SrGeF (space group R-3m) by r2SCAN → effective mass of electrons 0.09 m_e
Mg10LaPd2 (space group P-1), neutral missing magnesium atom (10-fold site), 26-atom cell by r2SCAN → mean radial displacement of the defect's first coordination shell (positive outward) -0.040 Å, max. displacement of host atoms 0.181 Å
ordered PtSnMo0.5W0.5S6 (space group C2) by r2SCAN+rVV10 → hole effective mass (harmonic mean over directions) 0.681 m_e, excess enthalpy over a mechanical mixture of P312 PtSnMoS6 and P312 PtSnWS6 -0.960 meV per atom
Ca3In3Sn2 (space group Cmcm), (010) surface, 11.6 Å film by PBEsol → electronic DOS in a window of about ±0.2 eV centered on the Fermi energy 0.459 states/eV per atom